Simulation summary

[Co(H2P2O7)(H2O)4] species in an aqueous medium, octahedral, quartet, ligand bound by 2 phosphoryl O, protonated at phosphoryl O ×2; ligand, in any protonation state: pyrophosphate | ωB97M-V/SMD//B3LYP-D4 with 12 explicit outer waters | total intrinsic atomic orbital (IAO) charge on the outer waters: 0.26 e
MoCl4(H2O)2⁻ (aq), oct., spin mult. 4 | ωB97M-V/SMD//B3LYP-D4 with 12 explicit outer waters | total intrinsic atomic orbital (IAO) charge on the outer waters: 0.03 e
aqueous [Au(C2H3N3)(OH)(H2O)2]²⁺, square planar, singlet, ligand bound by 1 ring N, protonated at ring N; ligand, in any protonation state: 1,2,4-triazole | ωB97M-V/SMD//B3LYP-D4 with 12 explicit outer waters | total intrinsic atomic orbital (IAO) charge on the outer waters: 0.61 e
monocation [ScF2(H2O)4]⁺ in water solution, octahedral, S = 0 | ωB97M-V/SMD//B3LYP-D4 with 12 explicit outer waters | total intrinsic atomic orbital (IAO) charge on the outer waters: 0.49 e
aqueous [PtCl2(H2O)2], square planar, singlet | ωB97M-V/SMD//B3LYP-D4 with 12 explicit outer waters | total intrinsic atomic orbital (IAO) charge on the outer waters: 0.25 e
[TiF3(OH)(H2O)2] species in an aqueous medium, octahedral, S = 0 | ωB97M-V/SMD//B3LYP-D4 with 12 explicit outer waters | total intrinsic atomic orbital (IAO) charge on the outer waters: 0.19 e
Ti(C6H5O7)(OH)2(H2O)⁻ (aq), octahedral, singlet, ligand bound by 1 alcohol O and 2 carboxyl O, protonated at carboxyl O; ligand, in any protonation state: citrate | ωB97M-V/SMD//B3LYP-D4 with 12 explicit outer waters | total intrinsic atomic orbital (IAO) charge on the outer waters: -0.17 e
aqueous-phase [In(C3H6NO2)(H2O)4]2+, octahedral, singlet, ligand bound by 1 amine N and 1 carboxyl O; ligand, in any protonation state: L-alaninate | ωB97M-V/SMD//B3LYP-D4 with 12 explicit outer waters | total intrinsic atomic orbital (IAO) charge on the outer waters: 0.72 e